Nb5Se4 (space group I4/m, No. 87)
functional: DFT (PBEsol)
DOS within ~0.2 eV of EF: 0.543 states/eV per atom

Cr2PdTe6 (space group P-31m, No. 162), under 2 GPa pressure
functional: DFT (r2SCAN)
DOS within ~0.2 eV of EF: 0.358 states/eV per atom
spin polarization around the Fermi energy: 27.19 %
maximum site-projected spin moment: 2.721 μ_B

L12 PdCu3 (space group Pm-3m, No. 221), -2% uniaxial strain parallel to [001]
functional: DFT (r2SCAN)
DOS within ~0.2 eV of EF: 0.356 states/eV per atom
mean Fermi speed: 7.371 10⁵ m/s
elastic strain energy: 1.460 meV atom⁻¹
stress along the uniaxial loading direction (positive for tension): -1.608 GPa

InBi (space group P4/mmm, No. 123), under 2 GPa pressure
functional: DFT-LDA
DOS within ~0.2 eV of EF: 0.573 states/eV per atom

Ti4Mn3Fe (space group P4/mmm, No. 123)
functional: LAK
DOS within ~0.2 eV of EF: 0.996 states/eV per atom

BaZnIn6 (space group P4/mmm, No. 123)
functional: mTASK
DOS within ~0.2 eV of EF: 0.268 states/eV per atom

Pt5CuP (space group P4/mmm), -2.4% uniaxial strain along [100]
functional: WC
DOS within ~0.2 eV of EF: 0.761 states/eV per atom

LiCa2RuO6 (space group I4/m, No. 87), +1.6% strain along [110], no Poisson relaxation
functional: DFT (r2SCAN)
DOS within ~0.2 eV of EF: 0.320 states/eV per atom
spin polarization around the Fermi energy: 98.49 %
maximum site-projected spin moment: 0.630 μ_B
elastic strain energy: 1.387 meV atom⁻¹
stress along the uniaxial loading direction (positive for tension): 2.462 GPa

La4Co2ZnCd2 (space group Pm, No. 6)
functional: WC
DOS within ~0.2 eV of EF: 0.862 states/eV per atom

CoAgCu2Al6 (space group P3m1, No. 156)
functional: r²SCAN+rVV10
DOS within ~0.2 eV of EF: 0.175 states/eV per atom

Hf2TiS2Se4 (space group P3m1, No. 156)
functional: rVV10
DOS within ~0.2 eV of EF: 0.145 states/eV per atom

Ti2Cu3 (space group I4/mmm, No. 139)
functional: WC
DOS within ~0.2 eV of EF: 0.921 states/eV per atom
spin polarization around the Fermi energy: -1.80 %
maximum site-projected spin moment: 0.242 μ_B

Ta4Pd3Au (space group Pm, No. 6)
functional: DFT (PBEsol)
DOS within ~0.2 eV of EF: 0.690 states/eV per atom

MgCdSTe (space group Amm2)
functional: DFT (r2SCAN)
remark: doubtful: it relaxed to a cell whose proportions differ from the given one's by over 8%
DOS within ~0.2 eV of EF: 0.069 states/eV per atom

Ti4CdC2As (space group P-6m2, No. 187), lattice fixed to that of Hf4CdC2As
functional: DFT (r2SCAN)
DOS within ~0.2 eV of EF: 0.709 states/eV per atom

CrB-type TaB
functional: r²SCAN+rVV10
DOS within ~0.2 eV of EF: 0.197 states/eV per atom
mean Fermi speed: 6.928 10⁵ m/s

LaSc2Si4 (space group Immm, No. 71), -1.5% biaxial strain parallel to (001), zero out-of-plane strain
functional: SG4
DOS within ~0.2 eV of EF: 0.418 states/eV per atom
elastic strain energy: 7.198 meV atom⁻¹
average of the two in-plane principal stresses (tension taken as positive): -4.098 GPa

Ti3Si (space group Fm-3m)
functional: DFT (r2SCAN)
DOS within ~0.2 eV of EF: 0.513 states/eV per atom
mean Fermi speed: 2.776 10⁵ m/s
spin polarization around the Fermi energy: -25.11 %
modulus of rigidity (Hill average): 55.38 GPa
VRH-averaged elastic modulus E: 146.1 GPa
single-crystal elastic constant C11: 175.9 GPa

TiSe2 (space group P4_2/mnm, No. 136)
functional: GFN1-xTB (tight binding)
remark: doubtful: it relaxed to a cell whose proportions differ from the given one's by over 8%
DOS within ~0.2 eV of EF: 1.525 states/eV per atom

Zr2Ru3Ni (space group R-3m)
functional: DFT (PBEsol)
DOS within ~0.2 eV of EF: 1.099 states/eV per atom

BaZnCd6 (space group P4/mmm, No. 123)
functional: r²SCAN+SOC
DOS within ~0.2 eV of EF: 0.438 states/eV per atom

C11b Cr2Al, -1% uniaxial strain parallel to [100]
functional: DFT-LDA
DOS within ~0.2 eV of EF: 0.875 states/eV per atom
mean Fermi speed: 2.695 10⁵ m/s

TiMoRu2 (space group P4/mmm, No. 123), biaxially strained by +0.8% in the (100) plane
functional: TPSS
remark: doubtful: the average over energy may be far from the value at the Fermi level itself, and can even change the other way
DOS within ~0.2 eV of EF: 0.754 states/eV per atom

Co2SbO6 (space group P-31m, No. 162)
functional: DFT (r2SCAN)
DOS within ~0.2 eV of EF: 0.469 states/eV per atom
spin polarization around the Fermi energy: -95.77 %
maximum site-projected spin moment: 0.301 μ_B